{"compound": "Ga3NPSb", "space_group": "P3m1", "system": "pressure: 2 GPa", "method": "HSEsol", "near-Fermi-level density of states (DOS, window half-width ≈ 0.2 eV) [states/eV per atom]": 0.077}
{"compound": "molybdenum diphosphide (MoP2)", "space_group": "Cmc2_1", "system": "+1% isotropic strain within the (100) plane", "method": "r²SCAN+rVV10", "near-Fermi-level density of states (DOS, window half-width ≈ 0.2 eV) [states/eV per atom]": 0.154, "energy relative to the unstrained structure [meV per atom]": 3.668, "mean in-plane stress σ_∥ (positive = tensile) [GPa]": 4.016}
{"compound": "TiNb", "space_group": "I4/mmm", "method": "HSE06", "near-Fermi-level density of states (DOS, window half-width ≈ 0.2 eV) [states/eV per atom]": 1.315}
{"compound": "Mg2Lu2Zr", "space_group": "I4/mmm", "method": "rev-vdW-DF2", "near-Fermi-level density of states (DOS, window half-width ≈ 0.2 eV) [states/eV per atom]": 0.818}
{"compound": "Sc6Sn2C", "space_group": "Fm-3m", "system": "in the Sc6Sn2O lattice", "method": "LAK", "near-Fermi-level density of states (DOS, window half-width ≈ 0.2 eV) [states/eV per atom]": 1.059}
{"compound": "NbGa", "space_group": "Cmcm", "method": "r2SCAN", "near-Fermi-level density of states (DOS, window half-width ≈ 0.2 eV) [states/eV per atom]": 0.250, "mean magnitude of the group velocity on the Fermi surface [10⁵ m/s]": 4.346}
{"compound": "MgZr3Pt2PdAl2", "space_group": "Amm2", "method": "PBEsol", "near-Fermi-level density of states (DOS, window half-width ≈ 0.2 eV) [states/eV per atom]": 0.510, "VRH shear modulus G [GPa]": 58.29, "polycrystalline Young's modulus (Hill) [GPa]": 154.4, "ν_H": 0.324, "longitudinal sound speed in the polycrystalline material [km/s]": 5.038, "transverse elastic wave velocity in the polycrystal [km/s]": 2.570}
{"compound": "HfNiCu", "space_group": "I4mm", "method": "r2SCAN", "near-Fermi-level density of states (DOS, window half-width ≈ 0.2 eV) [states/eV per atom]": 0.361, "mean magnitude of the group velocity on the Fermi surface [10⁵ m/s]": 5.093}
{"compound": "HfMo2Se5Te", "space_group": "Cm", "method": "LDA", "near-Fermi-level density of states (DOS, window half-width ≈ 0.2 eV) [states/eV per atom]": 0.302}
{"compound": "Ta5Pt2", "space_group": "I4/mmm", "method": "HISS", "near-Fermi-level density of states (DOS, window half-width ≈ 0.2 eV) [states/eV per atom]": 0.580}
{"compound": "TaAlIr3", "space_group": "Cmcm", "method": "PBEsol", "near-Fermi-level density of states (DOS, window half-width ≈ 0.2 eV) [states/eV per atom]": 0.461, "VRH shear modulus G [GPa]": 98.33, "polycrystalline Young's modulus (Hill) [GPa]": 264.2, "ν_H": 0.343, "longitudinal sound speed in the polycrystalline material [km/s]": 4.828, "transverse elastic wave velocity in the polycrystal [km/s]": 2.359}
{"compound": "Sn2SSeTe2", "space_group": "P3m1", "system": "-2% isotropic strain within the (0001) plane", "method": "HSEsol", "near-Fermi-level density of states (DOS, window half-width ≈ 0.2 eV) [states/eV per atom]": 0.178}